Q: What does LAK with a full core hole on r2SCAN geometries give for an O atom (neighbours Zn at 2.05 Å (which has 4 O), In at 2.13 Å (5 O), In at 2.14 Å (5 O), In at 2.24 Å (5 O)) in a-InGaZnO4 model prepared by cooling at 270 K/ps (no defects, quench #8, broadening = 1 eV, energy calibrated to expt. ZnO peak) (remark: not checked against measurements; a learned potential made the glass)?
A: The O K-edge XAS peak cross-section (1st of 3 peaks) is 1.23 Mb, the maximum cross-section σ_max of O K-edge absorption peak 2 of 3 is 0.68 Mb and the σ_peak (O K-edge XAS, peak 3 of 3) is 0.49 Mb.

Q: What does r2SCAN with a full core hole give for an O atom (neighbours Ga at 1.82 Å (which has 4 O), Ga at 1.89 Å (5 O), In at 2.14 Å (6 O)) in a-InGaO (In:Ga = 1:5) (no defects, quench #6, broadening = 1 eV, energy calibrated to expt. ZnO peak) (remark: not checked against measurements; a learned potential made the glass)?
A: The O K-edge XAS peak cross-section (1st of 4 peaks) is 1.12 Mb, the maximum cross-section σ_max of O K-edge absorption peak 2 of 4 is 0.83 Mb, the σ_peak (O K-edge XAS, peak 3 of 4) is 1.01 Mb and the σ_peak (O K-edge, peak 4 of 4) is 0.50 Mb.

Q: What does r2SCAN with a full core hole give for an O atom (neighbours Zn at 2.01 Å (which has 4 O), Zn at 2.04 Å (5 O), Zn at 2.09 Å (4 O), In at 2.21 Å (5 O)) in a-InZnO (In:Zn = 1:2) (no defects, quench #4, broadening = 1 eV, energy calibrated to expt. ZnO peak) (remark: not checked against measurements; a learned potential made the glass)?
A: The O K-edge XAS peak cross-section (1st of 3 peaks) is 1.03 Mb, the maximum cross-section σ_max of O K-edge absorption peak 2 of 3 is 1.10 Mb and the σ_peak (O K-edge XAS, peak 3 of 3) is 0.39 Mb.

Q: What does r2SCAN with half a core hole give for an O atom (neighbours Ga at 1.90 Å (which has 4 O), Ga at 2.02 Å (5 O), In at 2.04 Å (4 O); 3.97 Å from the defect) at an O vacancy (charge +2; the missing O was bonded to 3 Ga; nearest metals Ga at 2.1 Å, Ga at 2.4 Å, Ga at 2.5 Å, In at 3.2 Å and Ga at 3.3 Å) in amorphous In-Ga oxide (In:Ga = 1:2) (1 eV broadening, energy scale calibrated to ZnO's measured peak) (remark: not checked against measurements; a learned potential made the glass)?
A: The O K-edge XAS peak cross-section (1st of 5 peaks) is 1.12 Mb, the maximum cross-section σ_max of O K-edge absorption peak 2 of 5 is 0.82 Mb, the σ_peak (O K-edge XAS, peak 3 of 5) is 0.85 Mb, the σ_peak (O K-edge, peak 4 of 5) is 0.76 Mb and the σ_peak (O K-edge, peak 5 of 5) is 0.49 Mb.

Q: What does r2SCAN with a full core hole give for an O atom (neighbours Ga at 1.98 Å (which has 5 O), Zn at 2.04 Å (4 O), In at 2.09 Å (5 O), In at 2.21 Å (6 O)) in non-crystalline In–Ga–Zn oxide with [In]:[Ga]:[Zn] = 2:3:1 (no defects, quench #8, broadening = 1 eV, energy calibrated to expt. ZnO peak) (remark: not checked against measurements; a learned potential made the glass)?
A: The O K-edge XAS peak cross-section (1st of 3 peaks) is 0.81 Mb, the maximum cross-section σ_max of O K-edge absorption peak 2 of 3 is 1.15 Mb and the σ_peak (O K-edge XAS, peak 3 of 3) is 0.34 Mb.

Task: estimate the r2SCAN with a full core hole result for an O atom (of a hydroxyl; neighbours Zn at 2.04 Å (which has 4 O), In at 2.20 Å (6 O), Zn at 2.25 Å (4 O); H at 0.965 Å; 0.97 Å from the defect) at interstitial H (charge +1; as a hydroxyl; nearest metals Zn at 2.6 Å, In at 2.7 Å, Zn at 2.8 Å, In at 2.9 Å and In at 3.2 Å) in a-InZnO (In:Zn = 5:1) (1 eV broadening, energies calibrated against the measured ZnO peak) (remark: not checked against measurements; a learned potential made the glass).
Answer: O K-edge XAS peak cross-section (1st of 2 peaks) 1.53 Mb and maximum cross-section σ_max of O K-edge absorption peak 2 of 2 0.46 Mb

Task: estimate the r2SCAN with a full core hole result for an O atom (neighbours Ga at 1.94 Å (which has 4 O), In at 2.13 Å (5 O), In at 2.17 Å (4 O), In at 2.24 Å (6 O)) in non-crystalline In–Ga–Zn oxide with [In]:[Ga]:[Zn] = 3:2:1 (no defects, quench #2, broadening = 1 eV, energy calibrated to expt. ZnO peak) (remark: not checked against measurements; a learned potential made the glass).
Answer: O K-edge XAS peak cross-section (1st of 3 peaks) 0.96 Mb, maximum cross-section σ_max of O K-edge absorption peak 2 of 3 1.30 Mb and σ_peak (O K-edge XAS, peak 3 of 3) 0.37 Mb